Simulation summary

Formula & Space group & Method & Result \\
\hline
RbAuGe2Cl6 & Pa-3 & DFT-r2SCAN & heat of formation -1.16 eV/atom \\
thallous oxide (Tl$_2$O) & R-3m & r2SCAN+rVV10 & incompressibility 29 GPa \\
CaLaCu$_2$O$_4$ & I4/mmm & r2SCAN, for the best-conducting or the mean polarisation & interband onset energy (interband ε₂ = 1, best-conducting or average polarisation) 2.12 eV; lowest plasmon energy ħω_p (highest-conductivity or averaged polarization) 1.80 eV \\
RbTlEr$_4$Ta$_2$W$_4$O$_{24}$ & P-1 & DFT-r2SCAN & heat of formation -2.90 eV/atom \\